r2SCAN meta-GGA predicts that gallium at an interstitial site in Mn5Si3-type Zr5Si3 in #193 (remark: with one Si atom pushed out of its site) has a change in cell volume induced by one extra gallium atom of 16.3 Å3.
r2SCAN meta-GGA predicts that gallium at an interstitial site in Mo3Zn3N in #227 (remark: with one Zn atom pushed out of its site) has a change in cell volume induced by one extra gallium atom of 19.8 Å3.